{"formula": "Ge4SSe6Te", "sg": "P3m1", "xc": "r2SCAN+D3(BJ)", "theoretical bandgap energy [eV]": 0.00}